First-principles data

According to PBE0-D3(BJ), gaseous La(guan)3 (guan: N,N'-diisopropyl-2-dimethylamidoguanidinato) has an interatomic distance between the central lanthanum atom and the nitrogen atom of the ligand of 2.519 Å, an IAO charge on the central La of 1.21 e and a q(La) of the central atom from Bader analysis of 2.17 e. According to ωB97X-D3(BJ), gaseous La(NH2)2 (name: diamidolanthanum) has a center-to-ligand La-N separation of 2.279 Å and a θ_N-La-N of 114 deg.